According to DFT-r2SCAN, an O atom (bonded to 2 In and 2 Zn; 3.44 Å from the defect) at an O vacancy holding two H (charge 0; as two H on metals; the missing O was bonded to 2 In and 2 Zn; nearest metals In at 2.1 Å, Zn at 2.3 Å, In at 2.4 Å, Zn at 2.6 Å and Zn at 3.7 Å) in amorphous In-Ga-Zn-O (In:Ga:Zn = 5:1:3) (remark: not checked against measurements; a learned potential made the glass; with the core hole its sign may differ) has an initial-state contribution to the O 1s binding energy shift from the average over O atoms in the defect-free film of 0.17 eV and an initial-state O 1s core-level binding energy shift relative to the same atom in the defect-free structure of -0.03 eV.
According to DFT-r2SCAN, an O atom (bonded to 2 In and 1 Ga; 2.88 Å from the defect) at an O vacancy holding one H (charge -1; as H on metal; the missing O was bonded to 2 In, 1 Ga and 1 Zn; nearest metals Ga at 2.1 Å, In at 2.2 Å, Zn at 2.2 Å, In at 2.4 Å and Zn at 3.2 Å) in amorphous In-Ga-Zn-O (In:Ga:Zn = 1:3:2) (remark: not checked against measurements; a learned potential made the glass; it may ionize in a larger cell; metals trap two of the electrons, and in HSE06 such forms are almost never as stable as charge +1; without the cell's charged background, about 0.2 eV higher per unit of positive charge; with the core hole its sign may differ) has an initial-state contribution to the O 1s binding energy shift from the average over O atoms in the defect-free film of 0.07 eV and an initial-state O 1s core-level binding energy shift relative to the same atom in the defect-free structure of 0.04 eV.
According to DFT-r2SCAN, an O atom (bonded to 1 Ga and 3 Zn; 2.92 Å from the defect) at interstitial H (charge -1; as H on metal; nearest metals Zn at 1.6 Å, Ga at 1.8 Å, Zn at 2.9 Å, Ga at 3.0 Å and Ga at 3.3 Å) in amorphous In-Ga-Zn oxide (In:Ga:Zn = 1:1:2) (remark: not checked against measurements; a learned potential made the glass; usually not the lowest form at this charge; includes a lasting rearrangement of the glass; without the cell's charged background, about 0.2 eV higher per unit of positive charge; with the core hole its sign may differ) has an initial-state contribution to the O 1s binding energy shift from the average over O atoms in the defect-free film of -0.30 eV and an initial-state O 1s core-level binding energy shift relative to the same atom in the defect-free structure of -0.37 eV.
According to DFT-r2SCAN, an O atom (bonded to 2 Ga and 1 Zn; 2.95 Å from the defect) at an O vacancy with one H 2.1 Å away (charge -1; as H on metal; the missing O was bonded to 1 Ga and 2 Zn; the metals nearest to the vacant site are Ga at 1.4 Å, Zn at 1.7 Å, Zn at 1.7 Å, Zn at 2.9 Å and Ga at 3.2 Å) in amorphous gallium zinc oxide with an atomic Ga:Zn ratio of 1:5 (remark: not checked against measurements; a learned potential made the glass; metals trap two of the electrons, and in HSE06 such forms are almost never as stable as charge +1; without the cell's charged background, about 0.2 eV higher per unit of positive charge; with the core hole its sign may differ) has an initial-state contribution to the O 1s binding energy shift from the average over O atoms in the defect-free film of 0.04 eV and an initial-state O 1s core-level binding energy shift relative to the same atom in the defect-free structure of -0.19 eV.
According to DFT-r2SCAN, an O atom (bonded to 1 In and 2 Ga; 2.83 Å from the defect) at interstitial H (charge -1; as a hydroxyl; nearest metals Ga at 2.4 Å, Ga at 2.5 Å, In at 2.6 Å, Ga at 2.8 Å and In at 3.2 Å) in amorphous In-Ga-Zn oxide (In:Ga:Zn = 2:3:1) (remark: not checked against measurements; a learned potential made the glass; the structure isn't a minimum in HSE06; metals trap two of the electrons, and in HSE06 such forms are almost never as stable as charge +1; without the cell's charged background, about 0.2 eV higher per unit of positive charge; with the core hole its sign may differ) has an initial-state contribution to the O 1s binding energy shift from the average over O atoms in the defect-free film of 0.09 eV and an initial-state O 1s core-level binding energy shift relative to the same atom in the defect-free structure of -0.48 eV.
At the DFT-r2SCAN level, an O atom (bonded to 1 Ga and 3 Zn; 3.70 Å from the defect) at interstitial H (charge +1; as a hydroxyl; nearest metals Zn at 2.4 Å, Zn at 2.4 Å, Zn at 2.5 Å, In at 2.8 Å and Ga at 2.8 Å) in amorphous In-Ga-Zn-O (In:Ga:Zn = 1:3:6) (remark: not checked against measurements; a learned potential made the glass; includes a lasting rearrangement of the glass; without the cell's charged background, about 0.2 eV higher per unit of positive charge; with the core hole its sign may differ) shows an initial-state contribution to the O 1s binding energy shift from the average over O atoms in the defect-free film of 0.06 eV and an initial-state O 1s core-level binding energy shift relative to the same atom in the defect-free structure of 0.17 eV.
According to DFT-r2SCAN, an O atom (bonded to 3 In and 1 Zn; 3.01 Å from the defect) at an O vacancy with one H 2.7 Å away (charge -1; as H on metal; the missing O was bonded to 4 In; the metals nearest to the vacant site are In at 1.9 Å, In at 2.3 Å, In at 2.6 Å, In at 2.7 Å and In at 2.8 Å) in amorphous In-Ga-Zn-O (In:Ga:Zn = 3:1:1) (remark: not checked against measurements; a learned potential made the glass; it may ionize in a larger cell; metals trap two of the electrons, and in HSE06 such forms are almost never as stable as charge +1; without the cell's charged background, about 0.2 eV higher per unit of positive charge; with the core hole its sign may differ) has an initial-state contribution to the O 1s binding energy shift from the average over O atoms in the defect-free film of 0.20 eV and an initial-state O 1s core-level binding energy shift relative to the same atom in the defect-free structure of 0.05 eV.
At the DFT-r2SCAN level, an O atom (bonded to 1 In and 3 Zn; 3.97 Å from the defect) at interstitial H (charge -1; as H on metal; nearest metals Zn at 1.6 Å, In at 1.9 Å, Zn at 2.2 Å, In at 3.2 Å and In at 3.2 Å) in amorphous indium zinc oxide with an atomic In:Zn ratio of 1:1 (remark: not checked against measurements; a learned potential made the glass; usually not the lowest form at this charge; without the cell's charged background, about 0.2 eV higher per unit of positive charge; with the core hole its sign may differ) shows an initial-state contribution to the O 1s binding energy shift from the average over O atoms in the defect-free film of 0.46 eV and an initial-state O 1s core-level binding energy shift relative to the same atom in the defect-free structure of -0.04 eV.
At the DFT-r2SCAN level, an O atom (bonded to 1 In and 2 Ga; 1.57 Å from the defect) at interstitial H (charge +1; as a hydroxyl; nearest metals Ga at 2.3 Å, Ga at 2.4 Å, Ga at 2.7 Å, Ga at 2.8 Å and In at 2.9 Å) in amorphous indium gallium oxide with an atomic In:Ga ratio of 1:1 (remark: not checked against measurements; a learned potential made the glass; without the cell's charged background, about 0.2 eV higher per unit of positive charge; with the core hole its sign may differ) shows an initial-state contribution to the O 1s binding energy shift from the average over O atoms in the defect-free film of 0.59 eV and an initial-state O 1s core-level binding energy shift relative to the same atom in the defect-free structure of 0.57 eV.
According to DFT-r2SCAN, an O atom (bonded to 1 In and 3 Zn; 3.38 Å from the defect) at an O vacancy (charge +2; the missing O was bonded to 1 In, 1 Ga and 1 Zn; nearest metals Zn at 2.7 Å, Zn at 2.7 Å, Ga at 2.8 Å, In at 3.1 Å and Ga at 3.6 Å) in amorphous In-Ga-Zn-O (In:Ga:Zn = 2:1:2) (remark: not checked against measurements; a learned potential made the glass; includes a lasting rearrangement of the glass; without the cell's charged background, about 0.2 eV higher per unit of positive charge; with the core hole its sign may differ) has an initial-state contribution to the O 1s binding energy shift from the average over O atoms in the defect-free film of 0.31 eV and an initial-state O 1s core-level binding energy shift relative to the same atom in the defect-free structure of 0.13 eV.
At the DFT-r2SCAN level, an O atom (neighbours Ga at 1.83 Å (which has 4 O), Ga at 1.84 Å (4 O), Ga at 1.95 Å (5 O)) in amorphous indium gallium oxide with an atomic In:Ga ratio of 1:5 (defect-free quenched configuration #7) (remark: not checked against measurements; a learned potential made the glass) shows an initial-state contribution to the O 1s binding energy shift from the average over O atoms in the defect-free film of 0.32 eV.
According to DFT-r2SCAN, an O atom (bonded to 4 In; 2.62 Å from the defect) at an O vacancy (charge +2; the missing O was bonded to 4 In; nearest metals In at 2.5 Å, In at 2.5 Å, In at 2.5 Å, In at 2.7 Å and In at 3.5 Å) in a-In2O3 (remark: not checked against measurements; a learned potential made the glass; without the cell's charged background, about 0.2 eV higher per unit of positive charge; with the core hole its sign may differ) has an initial-state contribution to the O 1s binding energy shift from the average over O atoms in the defect-free film of 0.32 eV and an initial-state O 1s core-level binding energy shift relative to the same atom in the defect-free structure of 0.48 eV.
According to DFT-r2SCAN, an O atom (bonded to 4 Zn; 3.64 Å from the defect) at interstitial H (charge -1; as H on metal; nearest metals Zn at 1.7 Å, Zn at 1.8 Å, Zn at 2.2 Å, Zn at 2.7 Å and Zn at 2.7 Å) in amorphous indium zinc oxide with an atomic In:Zn ratio of 1:5 (remark: not checked against measurements; a learned potential made the glass; usually not the lowest form at this charge; without the cell's charged background, about 0.2 eV higher per unit of positive charge; with the core hole its sign may differ) has an initial-state contribution to the O 1s binding energy shift from the average over O atoms in the defect-free film of 0.15 eV and an initial-state O 1s core-level binding energy shift relative to the same atom in the defect-free structure of -0.05 eV.
At the DFT-r2SCAN level, an O atom (bonded to 1 In and 4 Zn; 2.83 Å from the defect) at an O vacancy holding one H (charge -1; as H on metal; the missing O was bonded to 2 In and 2 Zn; nearest metals Zn at 1.9 Å, In at 2.1 Å, In at 2.3 Å, Zn at 2.7 Å and Zn at 3.2 Å) in amorphous indium zinc oxide with an atomic In:Zn ratio of 1:2 (remark: not checked against measurements; a learned potential made the glass; it may ionize in a larger cell; metals trap two of the electrons, and in HSE06 such forms are almost never as stable as charge +1; without the cell's charged background, about 0.2 eV higher per unit of positive charge; with the core hole its sign may differ) shows an initial-state contribution to the O 1s binding energy shift from the average over O atoms in the defect-free film of 0.01 eV and an initial-state O 1s core-level binding energy shift relative to the same atom in the defect-free structure of 0.11 eV.
According to DFT-r2SCAN, an O atom (bonded to 2 Ga and 1 Zn; 2.74 Å from the defect) at interstitial H (charge +1; as a hydroxyl; nearest metals Ga at 2.4 Å, Zn at 2.4 Å, Ga at 3.0 Å, Zn at 3.1 Å and Zn at 3.5 Å) in amorphous gallium zinc oxide with an atomic Ga:Zn ratio of 1:1 (remark: not checked against measurements; a learned potential made the glass; without the cell's charged background, about 0.2 eV higher per unit of positive charge; with the core hole its sign may differ) has an initial-state contribution to the O 1s binding energy shift from the average over O atoms in the defect-free film of -0.57 eV and an initial-state O 1s core-level binding energy shift relative to the same atom in the defect-free structure of -0.22 eV.
At the DFT-r2SCAN level, an O atom (bonded to 3 In and 1 Ga; 3.50 Å from the defect) at an O vacancy holding two H (charge 0; as two H on metals; the missing O was bonded to 2 Ga and 1 Zn; nearest metals Ga at 1.6 Å, Ga at 2.1 Å, Zn at 2.1 Å, Ga at 3.2 Å and In at 3.5 Å) in amorphous In-Ga-Zn-O (In:Ga:Zn = 10:1:1) (remark: not checked against measurements; a learned potential made the glass; includes a lasting rearrangement of the glass; with the core hole its sign may differ) shows an initial-state contribution to the O 1s binding energy shift from the average over O atoms in the defect-free film of 0.52 eV and an initial-state O 1s core-level binding energy shift relative to the same atom in the defect-free structure of -0.14 eV.
According to DFT-r2SCAN, an O atom (bonded to 3 In and 1 Zn; 3.38 Å from the defect) at interstitial H (charge -1; as H on metal; nearest metals Ga at 1.6 Å, In at 2.0 Å, In at 3.1 Å, In at 3.3 Å and In at 3.4 Å) in amorphous In-Ga-Zn oxide (In:Ga:Zn = 4:1:1) (remark: not checked against measurements; a learned potential made the glass; usually not the lowest form at this charge; includes a lasting rearrangement of the glass; without the cell's charged background, about 0.2 eV higher per unit of positive charge; with the core hole its sign may differ) has an initial-state contribution to the O 1s binding energy shift from the average over O atoms in the defect-free film of 0.42 eV and an initial-state O 1s core-level binding energy shift relative to the same atom in the defect-free structure of 0.04 eV.
At the DFT-r2SCAN level, an O atom (bonded to 2 In and 1 Ga; to 2 In, 1 Ga and 1 Zn without the defect; 1.80 Å from the defect) at interstitial H (charge -1; as a hydroxyl; nearest metals Zn at 2.4 Å, Ga at 2.4 Å, Ga at 2.5 Å, Ga at 2.7 Å and In at 2.9 Å) in amorphous In-Ga-Zn-O (In:Ga:Zn = 3:2:1) (remark: not checked against measurements; a learned potential made the glass; metals trap two of the electrons, and in HSE06 such forms are almost never as stable as charge +1; includes a lasting rearrangement of the glass; without the cell's charged background, about 0.2 eV higher per unit of positive charge; with the core hole its sign may differ) shows an initial-state contribution to the O 1s binding energy shift from the average over O atoms in the defect-free film of -0.30 eV and an initial-state O 1s core-level binding energy shift relative to the same atom in the defect-free structure of 0.17 eV.
At the DFT-r2SCAN level, an O atom (bonded to 3 Ga; 3.64 Å from the defect) at interstitial H (charge +1; as a hydroxyl; nearest metals Ga at 2.4 Å, Ga at 2.4 Å, Ga at 2.8 Å, Ga at 3.0 Å and Ga at 3.3 Å) in a-Ga2O3 (remark: not checked against measurements; a learned potential made the glass; without the cell's charged background, about 0.2 eV higher per unit of positive charge; with the core hole its sign may differ) shows an initial-state contribution to the O 1s binding energy shift from the average over O atoms in the defect-free film of 0.54 eV and an initial-state O 1s core-level binding energy shift relative to the same atom in the defect-free structure of 0.15 eV.
According to DFT-r2SCAN, an O atom (bonded to 1 In, 1 Ga and 2 Zn; 2.40 Å from the defect) at an O vacancy holding one H (charge -1; as H on metal; the missing O was bonded to 1 In, 1 Ga and 1 Zn; nearest metals Ga at 1.5 Å, In at 1.9 Å, Zn at 2.4 Å, Ga at 3.4 Å and Ga at 3.6 Å) in amorphous In-Ga-Zn-O (In:Ga:Zn = 2:1:1) (remark: not checked against measurements; a learned potential made the glass; it may ionize in a larger cell; metals trap two of the electrons, and in HSE06 such forms are almost never as stable as charge +1; without the cell's charged background, about 0.2 eV higher per unit of positive charge; with the core hole its sign may differ) has an initial-state contribution to the O 1s binding energy shift from the average over O atoms in the defect-free film of -0.33 eV and an initial-state O 1s core-level binding energy shift relative to the same atom in the defect-free structure of -0.24 eV.
According to DFT-r2SCAN, an O atom (bonded to 3 In; 3.42 Å from the defect) at interstitial H (charge +1; as a hydroxyl; nearest metals In at 2.6 Å, In at 2.7 Å, In at 2.8 Å, In at 2.9 Å and In at 3.1 Å) in amorphous In-Zn oxide (In:Zn = 5:1) (remark: not checked against measurements; a learned potential made the glass; without the cell's charged background, about 0.2 eV higher per unit of positive charge; with the core hole its sign may differ) has an initial-state contribution to the O 1s binding energy shift from the average over O atoms in the defect-free film of 0.07 eV and an initial-state O 1s core-level binding energy shift relative to the same atom in the defect-free structure of 0.20 eV.
According to DFT-r2SCAN, an O atom (bonded to 1 In, 1 Ga and 2 Zn; to 1 In, 1 Ga and 1 Zn without the defect; 3.97 Å from the defect) at interstitial H (charge +1; as a hydroxyl; nearest metals Ga at 2.5 Å, Ga at 2.5 Å, Zn at 2.9 Å, In at 3.0 Å and In at 4.0 Å) in amorphous In-Ga-Zn-O (In:Ga:Zn = 1:2:1) (remark: not checked against measurements; a learned potential made the glass; includes a lasting rearrangement of the glass; without the cell's charged background, about 0.2 eV higher per unit of positive charge; with the core hole its sign may differ) has an initial-state contribution to the O 1s binding energy shift from the average over O atoms in the defect-free film of 0.25 eV and an initial-state O 1s core-level binding energy shift relative to the same atom in the defect-free structure of 0.36 eV.
According to DFT-r2SCAN, an O atom (of a hydroxyl; neighbours In at 2.07 Å (which has 5 O), In at 2.15 Å (6 O); H at 0.989 Å; 0.99 Å from the defect) at interstitial H (charge +1; as a hydroxyl; nearest metals Zn at 2.4 Å, In at 2.6 Å, In at 2.7 Å, In at 2.7 Å and Zn at 3.0 Å) in amorphous indium zinc oxide with an atomic In:Zn ratio of 2:1 (remark: not checked against measurements; a learned potential made the glass; includes a lasting rearrangement of the glass; without the cell's charged background, about 0.2 eV higher per unit of positive charge; with the core hole its sign may differ) has an initial-state contribution to the O 1s binding energy shift from the average over O atoms in the defect-free film of 0.52 eV and an initial-state O 1s core-level binding energy shift relative to the same atom in the defect-free structure of 0.96 eV.
At the DFT-r2SCAN level, an O atom (bonded to 4 Zn; 3.09 Å from the defect) at an O vacancy with one H 3.7 Å away (charge -1; as H on metal; the missing O was bonded to 4 Zn; the metals nearest to the vacant site are Zn at 1.3 Å, Zn at 1.7 Å, Zn at 1.7 Å, Zn at 2.8 Å and In at 3.3 Å) in amorphous indium zinc oxide with an atomic In:Zn ratio of 1:3 (remark: not checked against measurements; a learned potential made the glass; it may ionize in a larger cell; metals trap two of the electrons, and in HSE06 such forms are almost never as stable as charge +1; includes a lasting rearrangement of the glass; without the cell's charged background, about 0.2 eV higher per unit of positive charge; with the core hole its sign may differ) shows an initial-state contribution to the O 1s binding energy shift from the average over O atoms in the defect-free film of 0.06 eV and an initial-state O 1s core-level binding energy shift relative to the same atom in the defect-free structure of -0.01 eV.
According to DFT-r2SCAN, an O atom (bonded to 2 Ga and 1 Zn; 2.80 Å from the defect) at interstitial H (charge -1; as H on metal; nearest metals Ga at 1.6 Å, Zn at 2.9 Å, Zn at 3.1 Å, Ga at 3.2 Å and Zn at 3.4 Å) in amorphous Ga-Zn oxide (Ga:Zn = 1:2) (remark: not checked against measurements; a learned potential made the glass; usually not the lowest form at this charge; without the cell's charged background, about 0.2 eV higher per unit of positive charge; with the core hole its sign may differ) has an initial-state contribution to the O 1s binding energy shift from the average over O atoms in the defect-free film of -0.10 eV and an initial-state O 1s core-level binding energy shift relative to the same atom in the defect-free structure of -0.40 eV.
According to DFT-r2SCAN, an O atom (of a hydroxyl; neighbours Ga at 2.03 Å (which has 4 O), Ga at 2.10 Å (5 O), Zn at 2.36 Å (5 O); H at 0.981 Å; 0.98 Å from the defect) at interstitial H (charge +1; as a hydroxyl; nearest metals Ga at 2.4 Å, Ga at 2.4 Å, Ga at 2.5 Å, Ga at 2.9 Å and Zn at 3.1 Å) in amorphous gallium zinc oxide with an atomic Ga:Zn ratio of 5:1 (remark: not checked against measurements; a learned potential made the glass; without the cell's charged background, about 0.2 eV higher per unit of positive charge; with the core hole its sign may differ) has an initial-state contribution to the O 1s binding energy shift from the average over O atoms in the defect-free film of 0.94 eV and an initial-state O 1s core-level binding energy shift relative to the same atom in the defect-free structure of 1.34 eV.
According to DFT-r2SCAN, an O atom (bonded to 4 In; 3.07 Å from the defect) at an O vacancy (charge 0; the missing O was bonded to 3 In and 1 Ga; nearest metals In at 1.5 Å, In at 2.4 Å, Ga at 2.5 Å, In at 2.6 Å and In at 2.8 Å) in amorphous indium gallium oxide with an atomic In:Ga ratio of 3:1 (remark: not checked against measurements; a learned potential made the glass; it may ionize in a larger cell; includes a lasting rearrangement of the glass; with the core hole its sign may differ) has an initial-state contribution to the O 1s binding energy shift from the average over O atoms in the defect-free film of 0.02 eV and an initial-state O 1s core-level binding energy shift relative to the same atom in the defect-free structure of -0.04 eV.
At the DFT-r2SCAN level, an O atom (bonded to 1 In and 3 Zn; 3.50 Å from the defect) at an O vacancy holding two H (charge +2; as one H on metal and a hydroxyl; the missing O was bonded to 2 In and 1 Ga; nearest metals Ga at 1.8 Å, In at 2.3 Å, In at 2.4 Å, Zn at 3.4 Å and Zn at 3.7 Å) in amorphous In-Ga-Zn-O (In:Ga:Zn = 5:1:6) (remark: not checked against measurements; a learned potential made the glass; without the cell's charged background, about 0.2 eV higher per unit of positive charge; with the core hole its sign may differ) shows an initial-state contribution to the O 1s binding energy shift from the average over O atoms in the defect-free film of 0.13 eV and an initial-state O 1s core-level binding energy shift relative to the same atom in the defect-free structure of -0.07 eV.
At the DFT-r2SCAN level, an O atom (bonded to 4 Zn; 3.49 Å from the defect) at an O vacancy holding one H (charge -1; as H on metal; the missing O was bonded to 1 In and 2 Zn; nearest metals Zn at 1.6 Å, Zn at 1.8 Å, In at 1.8 Å, Zn at 2.8 Å and In at 2.9 Å) in amorphous In-Ga-Zn-O (In:Ga:Zn = 1:1:4) (remark: not checked against measurements; a learned potential made the glass; metals trap two of the electrons, and in HSE06 such forms are almost never as stable as charge +1; without the cell's charged background, about 0.2 eV higher per unit of positive charge; with the core hole its sign may differ) shows an initial-state contribution to the O 1s binding energy shift from the average over O atoms in the defect-free film of 0.51 eV and an initial-state O 1s core-level binding energy shift relative to the same atom in the defect-free structure of -0.12 eV.
According to DFT-r2SCAN, an O atom (bonded to 2 Ga and 1 Zn; 2.20 Å from the defect) at an O vacancy with one H 4.1 Å away (charge -1; as H on metal; the missing O was bonded to 2 Ga and 1 Zn; the metals nearest to the vacant site are Zn at 1.3 Å, Ga at 1.4 Å, Ga at 2.5 Å, Ga at 3.3 Å and Ga at 3.7 Å) in amorphous Ga-Zn oxide (Ga:Zn = 2:1) (remark: not checked against measurements; a learned potential made the glass; metals trap two of the electrons; includes a lasting rearrangement of the glass; without the cell's charged background, about 0.2 eV higher per unit of positive charge; with the core hole its sign may differ) has an initial-state contribution to the O 1s binding energy shift from the average over O atoms in the defect-free film of -0.58 eV and an initial-state O 1s core-level binding energy shift relative to the same atom in the defect-free structure of -0.01 eV.
According to DFT-r2SCAN, an O atom (bonded to 2 Ga and 1 Zn; 4.00 Å from the defect) at an O vacancy with one H 2.1 Å away (charge -1; as H on metal; the missing O was bonded to 1 Ga and 2 Zn; the metals nearest to the vacant site are Zn at 1.4 Å, Ga at 1.6 Å, Zn at 2.8 Å, Zn at 3.4 Å and Zn at 3.6 Å) in a-InGaZnO4 (remark: not checked against measurements; a learned potential made the glass; metals trap two of the electrons, and in HSE06 such forms are almost never as stable as charge +1; without the cell's charged background, about 0.2 eV higher per unit of positive charge; with the core hole its sign may differ) has an initial-state contribution to the O 1s binding energy shift from the average over O atoms in the defect-free film of -0.05 eV and an initial-state O 1s core-level binding energy shift relative to the same atom in the defect-free structure of -0.09 eV.
At the DFT-r2SCAN level, an O atom (bonded to 1 In and 2 Ga; 2.95 Å from the defect) at an O vacancy holding one H (charge -1; as H on metal; the missing O was bonded to 1 In, 2 Ga and 1 Zn; nearest metals Ga at 1.7 Å, Zn at 2.1 Å, In at 2.3 Å, Ga at 2.6 Å and Ga at 3.4 Å) in amorphous In-Ga-Zn-O (In:Ga:Zn = 1:4:1) (remark: not checked against measurements; a learned potential made the glass; metals trap two of the electrons, and in HSE06 such forms are almost never as stable as charge +1; includes a lasting rearrangement of the glass; without the cell's charged background, about 0.2 eV higher per unit of positive charge; with the core hole its sign may differ) shows an initial-state contribution to the O 1s binding energy shift from the average over O atoms in the defect-free film of -0.01 eV and an initial-state O 1s core-level binding energy shift relative to the same atom in the defect-free structure of -0.05 eV.